Simulation summary

1. clean β-Ga<sub>2</sub>O<sub>3</sub>(010) slab, band of the symmetric C-H stretch of CH3 bonded to Si (3 modes per cell) at the reacting site after the step SiMe3(NMe2) → SiMe3* + NMe2*, 1.4 nm² cell: r2SCAN+rVV10 (remark: the product may have lower forms) mean length of the stretching bonds 1.096 Å, Cartesian force constant between the bond's two atoms (along the bond) 29.5 eV/Å²
2. HCOOH* on Mo(110) at an acac precoverage of 2.3 nm⁻², 1.75 nm² cell, acac: acetylacetonate: r2SCAN+rVV10//rev-vdW-DF2 (remark: the same calculation in rev-vdW-DF2 missed its lab check on clean surfaces; the layer has a lower arrangement that the search missed) adsorption energy (negative if bound) -1.44 eV